Crystal; Space group; Theory; Mean Si-site bond distance (CN = 4) [angstrom]
Ge7Si3; Cm; DFT (PBE); 2.418
HfO6Si2; C2; DFT (PBEsol); 1.630